Formula & Space group & Case & Method & Lattice parameter a [Å] & Length of lattice vector b [Å] & c-axis lattice parameter [Å] & Average distance from the dopant site to its 4 nearest neighbors [Å] & Change in average atomic volume [%] \\
\hline
CaPtAl$_4$ & P2$_1$/m & Pb$_{\mathrm{Al}}$ (4-fold site), site fraction 1/16 & r2SCAN & 4.239 & 6.888 & 8.189 & 2.801 & 2.828 \\